Crystal, Space group, System, Theory, Remark, Result
"bare Ru(0001) versus methylated amorphous SiO2 (a model of SiOCH), with 2.8 Si-CH3 and 1.4 OH per nm²", -, "initial uptake of bis(ethylcyclopentadienyl)ruthenium after the inhibitor diethyl disulfide (100 Pa; a full layer wherever it stays), precursor at 10 Pa", transition-state theory on optB88-vdW//r²SCAN+rVV10 (no better than guessing on published processes), "r2SCAN+rVV10 missed its lab check on sticking probabilities; first steps on ideal surfaces, not a film's selectivity; one patch of a glass that a learned potential made; the slab may have a lower form; this approach missed its lab check on selectivity; uptake on Ru(0001) is rough; uptake on SiOCH may be too high", log10(R_Ru(0001)/R_SiOCH) for uptake at 250 °C 9.6; log10(R_Ru(0001)/R_SiOCH) for uptake at 350 °C 7.2
alpha-beryllium oxide, -, Sb_Be, DFT-HSE06, -, Sb–O nearest-neighbour bond length for charge -3 2.09 angstrom; antimony displacement from the lattice site in the -3 charge state 0.62 angstrom; Sb–O nearest-neighbour bond length for charge -4 2.30 angstrom; antimony displacement from the lattice site in the -4 charge state 0.20 angstrom; Sb–Be nearest-neighbour bond length for charge -5 2.31 angstrom; antimony displacement from the lattice site in the -5 charge state 0.12 angstrom
bulk MgCl2, R-3m, etch reaction MgCl2(s) + HCOOH(g) → MgCl(HCOO)(g) + HCl(g), rev-vdW-DF2//r²SCAN+rVV10, only r2SCAN+rVV10 has a lab check's verdict, net reaction energy per atom removed 2.19 eV
"initially bare Ir(111), after adsorbing 23.6 H per nm²", -, "removal of one surface atom as IrH(g), 0.76 nm² cell", RPBE//r²SCAN+rVV10, not checked against measurements; an upper bound, "minimum removal energy over the sites sampled, any ligands coming from the surface 5.13 eV"
reaction Al(CH3CH(CH2)CH3)(N(CH3)2)* → Al(CH3CH(CH2)CH3)* + N(CH3)2* on Al-terminated Al3Ta(110), -, -, harmonic transition-state theory on optB88-vdW//rev-vdW-DF2, the same calculation in rev-vdW-DF2 missed its lab check on barriers, "log10(k1/s⁻¹), forward step, T = 200 °C 2.8; log10(k1/s⁻¹), forward step, T = 300 °C 4.7; log10(k1/s⁻¹), forward step, T = 400 °C 6.0; lg(k_rev/s⁻¹) at 300 °C, site-normalised, unit coverages 9.2"
Ti substituting for one Pd atom in the first layer of the Pd(111) surface, -, -, BEEF-vdW on rescaled rev-vdW-DF2 geometries, the same calculation in rev-vdW-DF2 missed its lab check on pure metals, "E_sub (Ti replacing Pd, solid Ti and Pd as references) -2.58 eV; segregation energy E_seg with respect to the same type of site at a depth of 4.5 Å (negative if this site is favoured) 0.58 eV"
"titanium-doped tetragonal-phase Hf₀.₅Zr₀.₅O₂ (P42/nmc), doping level 37.5% of cation sites", -, "stress-free, one quasi-random Ti12Hf10Zr10O64 cell", r²SCAN+rVV10, "the tetragonal cell is distorted, and is tetragonal only on average", mass per unit volume 6.873 g cm⁻³; ω_eff of the polar phonons 235 cm⁻¹
hydrogen-terminated germanium (111) with one Ge-H bond per top-layer atom, -, "etch step (*Ge)SiHF2 + H2O(g) → *GeH + SiHF2(OH)(g) (H2O breaking the last Si-Ge back bond), 1.25 nm² cell", r²SCAN+rVV10, this method missed its lab check on barriers, "activation energy Ea with respect to the adsorbed reactant state 1.10 eV; E(TS) − E(separated reactants) 0.82 eV; reverse activation energy relative to the adsorbed products 1.90 eV; largest forward energy span between any two states of the reaction profile, including desorption 1.10 eV"
amorphous In-Zn-O with In:Zn = 5:1, -, "O atom (bonded to 3 In; 2.97 Å from the defect) at an O vacancy holding one H (charge +1; as H on metal; the missing O was bonded to 3 In; nearest metals In at 2.1 Å, In at 2.3 Å, In at 2.5 Å, In at 3.1 Å and In at 3.2 Å)", DFT-r2SCAN, such values missed their lab check; a learned potential made the glass, nuclear quadrupole coupling constant C_Q of ¹⁷O 4.26 MHz; asymmetry parameter of the nuclear quadrupole interaction 0.82
amorphous InGaZnO_x (In/Ga/Zn molar ratio 10/1/1), -, metal with a share of the trapped electrons at an O vacancy holding one H (charge -1; with two electrons trapped on metals), HSE06 on r²SCAN geometries, "such values missed their lab check, which had only other elements; a learned potential made the glass; most sites may ionize in a larger cell; some sites include a lasting rearrangement of the glass; most sites are probably less stable than at charge +1", "mean magnitude of the ¹¹⁵In quadrupolar coupling constant C_Q over 11 sites where that atom is In 257 MHz; smallest ¹¹⁵In NMR quadrupolar coupling magnitude C_Q among 11 sites where the atom in question is indium 102 MHz; unsigned quadrupolar coupling C_Q of the ¹¹⁵In nucleus, greatest value among 11 sites where the species is In 503 MHz; standard deviation (1σ) of the magnitude of the ¹¹⁵In quadrupolar coupling constant C_Q over 11 In sites 111 MHz; mean absolute nuclear quadrupole coupling constant C_Q of indium-115 across the 3 sites with 3 bonded oxygen neighbours 154 MHz; mean absolute nuclear quadrupole coupling constant C_Q of indium-115 across the 6 sites with 4 bonded oxygen neighbours 274 MHz"
cyclo-CH₂CH₂CH₂CHCH adsorbed on the Si/Ti-terminated Ti₅Si₃(0001) surface, -, -, detailed balance with unit sticking on RPBE//rev-vdW-DF2, the same calculation in rev-vdW-DF2 missed its lab check on binding energies; its magnetic state may differ from rev-vdW-DF2's; the program warned about an electronic state, log10 of the thermal desorption rate constant k_des in s⁻¹ at 200 °C 10.7; log10 of the thermal desorption rate constant k_des in s⁻¹ at 300 °C 12.0; log10 of the thermal desorption rate constant k_des in s⁻¹ at 400 °C 12.8
clean Cu(111) compared with amorphous HfO₂ with an OH density of 6.7 nm⁻², -, "initial uptake of (cyclopentadienyl)tris(dimethylamido)hafnium after the inhibitor butylphosphonic acid (100 Pa; a layer with a one-molecule gap in each cell wherever it stays), precursor at 10 Pa", transition-state theory on optB88-vdW//r²SCAN+rVV10 (no better than guessing on published processes), "r2SCAN+rVV10 missed its lab check on sticking probabilities; first steps on ideal surfaces, not a film's selectivity; one patch of a glass that a learned potential made; this approach missed its lab check on selectivity; uptake on Cu(111) is rough; uptake on HfO2 is rough", log10(R_Cu(111)/R_HfO₂) for uptake at 150 °C -19.2; log10(R_Cu(111)/R_HfO₂) for uptake at 250 °C -16.6; log10(R_Cu(111)/R_HfO₂) for uptake at 350 °C -13.6
tungsten disilicide, I4/mmm, "C11b structure, in shear on (001) along [110], other stresses relaxed", DFT-r2SCAN, -, "min. phonon freq. (24.5% shear strain, small-supercell q-points, excl. Γ acoustic modes, imaginary if < 0) -0.47 THz"
the reaction CH3C(CH2)OH* → CH3C(CH)OH* + H* on Ru(10-15), -, -, rev-vdW-DF2, this method missed its lab check, activation energy from the adsorbed reactant 0.49 eV; ETS − E(gas-phase reactant) -1.46 eV
amorphous Ta2O5, -, "one Ar atom, at one cell's bottleneck, in a ring of 5 Ta and 5 O atoms, centred 1.35 Å from the nearest atom of the undisturbed glass, closest contact Ar to O 2.48 Å", PBE0-D3(BJ) on r²SCAN+rVV10 geometries, not checked against measurements; a learned potential made the glass; bonds of the glass change, "permeation barrier (highest point on the lowest-barrier path through the glass, relative to the free gas) 3.83 eV; percolation barrier for diffusion through the glass, measured from the deepest site 4.12 eV"
"Ti(NMe2)4 adsorbed on hydroxylated monoclinic ZrO2(-111), with 4.5 bridging OH per nm²", -, "coverage 0.75 per nm², intact", RPBE-D3//r²SCAN+rVV10, not checked against measurements; a bond of the surface opens, "adsorption energy, negative when adsorption is favourable -1.52 eV"
"H-covered Si(001)-2×1, strained by −3.0% in its plane", -, "reaction Si3H8(g) + H* → SiH3* + Si2H6(g) (exchange with a surface group; the molecule's Si atom gives one of its own H atoms to the leaving group, and takes the surface's) at a surface Si atom, 2.22 nm² cell", rev-vdW-DF2//r²SCAN+rVV10, not checked against measurements; a higher saddle may lie on the way; a lower path may exist, "energy barrier measured from the adsorbed state 1.77 eV; apparent activation energy (TS relative to the separated reactants) 1.37 eV; reverse activation energy from the adsorbed products 1.92 eV; maximum uphill energy along the full pathway through desorption, from any state to any later one 1.77 eV"
"TiN(111) having a complete layer of O at the next N positions with H on one O in three, as against amorphous HfO₂ with 6.7 OH/nm²", -, "initial uptake of tetrakis(dimethylamido)hafnium after the inhibitor butylphosphonic acid (100 Pa; a layer with a one-molecule gap in each cell wherever it stays), precursor at 10 Pa", transition-state theory on r²SCAN+rVV10 (no better than guessing on published processes), "this method missed its lab check on sticking probabilities; first steps on ideal surfaces, not a film's selectivity; one patch of a glass that a learned potential made; the limits are for a further step that takes 1 s or no time; this approach missed its lab check on selectivity; uptake on HfO2 may be too high; uptake on oxidised TiN is rough", lower limit of log10 of the uptake rate on oxidized TiN over that on HfO₂ at 350 °C 0.0; log10(rox-TiN/r_HfO₂) upper bound (350 °C) 2.4
methylated amorphous SiO₂ with 2.8 Si-CH₃/nm² and 1.4 OH/nm² (model of SiOCH), -, "tricarbonyl(trimethylenemethane)ruthenium adsorbed on a full inhibitor layer of octylphosphonic acid (bound by OctPO3H2 + OH* → PC8H18O3* + H2O; 0.7 per nm²), 1.45 nm² cell, gas at 10 Pa", transition-state theory on r²SCAN+rVV10, not checked against measurements; one patch of a glass that a learned potential made; the slab may have a lower form; with estimated vibrations, "log10 of the equilibrium fractional coverage by the intact molecule at 250 °C, ignoring reactions -8.3"
amorphous InGaZnO_x (In/Ga/Zn molar ratio 3/1/1), -, "O atom (bonded to 4 In; 2.81 Å from the defect) at interstitial H (charge -1; as H on metal; nearest metals In at 1.8 Å, In at 2.2 Å, Ga at 2.9 Å, In at 3.0 Å and Zn at 3.7 Å)", DFT-r2SCAN, "not checked against measurements; a learned potential made the glass; usually not the lowest form at this charge; includes a lasting rearrangement of the glass; without the cell's charged background, about 0.2 eV higher per unit of positive charge; with the core hole its sign may differ", O 1s BE shift (initial state only) vs. mean O BE of the defect-free film -0.16 eV; initial-state O 1s core-level shift (CLS) from the same atom's binding energy in the pristine structure -0.14 eV
a 5-layer stack of WSe2 in AbA BcB CbC BcB AbA stacking, -, "sites lettered from the bottom, anions in capitals", DFT (LDA), not checked against measurements, lattice constant a (taken from the isolated layer and kept fixed) 3.252 angstrom; potential step ΔV (upper minus lower vacuum) 0.0 mV; out-of-plane dipole moment per unit area P_2D (positive upward) 0.000 pC/m
CaF2-type cobalt disilicide, -, "v_Co–Al_Co center, in the lowest form on its migration path", RPBE, a rival form or path lies close; not checked against measurements, lowest eigenvalue of the elastic dipole tensor (positive for lattice expansion) 3.2 eV; median of the three elastic dipole tensor eigenvalues (positive when the crystal tends to expand) 7.0 eV; largest principal value of the elastic dipole tensor (positive for lattice expansion) 7.1 eV
gas-phase reaction Si(CH3)3(OH) → Si(CH2)(CH3)2(OH) + H, -, -, rev-vdW-DF2//PBE0-D3(BJ), not checked against measurements, reaction enthalpy at 298 K 421.6 kJ mol⁻¹
amorphous InGaZnO4, -, "O atom (bonded to 1 In and 2 Ga; 3.51 Å from the defect) at interstitial H (charge +1; as a hydroxyl; nearest metals Ga at 2.5 Å, In at 2.6 Å, In at 2.7 Å, In at 2.9 Å and Ga at 2.9 Å)", HSE06 on r²SCAN geometries, "such values missed their lab check; a learned potential made the glass; includes a lasting rearrangement of the glass; the sign means little, as η is near 1", nuclear quadrupole coupling constant C_Q of ¹⁷O -3.23 MHz
gas-phase dissociative ionization e⁻ + CoMe(CO)4 → CoMe(CO)3 + CO⁺ + 2 e⁻, -, -, r²SCAN-D4//ωB97X-D3(BJ), not checked against measurements; a ground state's spin is unsure, thermochemical threshold at 0 K 15.37 eV
the aqueous reaction HF + Ge(OH)3(SiH3) → GeF(OH)3 + SiH4, -, "undissociated molecules at 1 mol/L in pure water, no explicit solvent", LC-ωPBE-D3(BJ)/SMD//B3LYP-D4, checked against only a few measurements; the continuum hydrates HF too weakly, change in Gibbs energy on reaction at 25 °C -48.1 kJ mol⁻¹
gas-phase reaction Ru(mmp)2 → Ru(mmp) + mmp, -, mmp: 1-methoxy-2-methyl-2-propoxo, ωB97M-V//PBE0-D3(BJ), not checked against measurements, bond dissociation enthalpy (BDE) at 298 K 444.5 kJ mol⁻¹; ΔGr at 298 K and 1 bar 373 kJ mol⁻¹; ΔGr at 500 K and 1 bar 323 kJ mol⁻¹; ΔGr at 700 K and 1 bar 274 kJ mol⁻¹
gaseous Te(iPr), -, name: isopropyltellurium, CCSD(T)//ωB97X-D3(BJ), not checked against measurements, VDE of the anion 1.80 eV
"S_Mo in freestanding 1L MoS₂ (2H phase, biaxial strain ε = +2%)", -, -, DFT-HSE06, a charge is only barely stable; such values missed their lab check, (+/0) donor level above the valence band 0.09 eV; (+/0) donor level below the conduction band 1.66 eV; absolute (+1/0) transition level (vacuum level = 0) -6.19 eV
MeSH adsorbed on bare Co(0001), -, "coverage 1.19 per nm², reacted: split into CH3S (on Co) and H (on Co), 1 S-H bond opened", vdW-DF2, the same calculation in r2SCAN+rVV10 missed its lab check; other products may be lower, E_ads for reactive adsorption from the gas phase (negative if exothermic) -1.25 eV
"anti-aligned bilayer SnS₂ under interlayer sliding (initial stacking AbC AcB, final stacking AbC BaC)", -, "sites lettered from the bottom, anions in capitals", DFT (LDA), not checked against measurements, lattice constant a (taken from the isolated layer and kept fixed) 3.619 angstrom; change in the electrostatic potential offset (upper vacuum plateau minus lower) -52.7 mV; switchable 2D polarization (half the absolute change in out-of-plane dipole moment per unit area) 0.233 pC/m; interlayer slip barrier 22.12 meV per unit cell; interlayer sliding barrier per unit area 1.950 meV Å⁻²; theoretical shear strength for interlayer slip 478 MPa
the gas-phase dissociative electron attachment e⁻ + MoCl3(NEtMe) → MoCl3 + NEtMe⁻, -, -, PBE0-D3(BJ)//ωB97X-D3(BJ), not checked against measurements, thermochemical threshold at 0 K 2.34 eV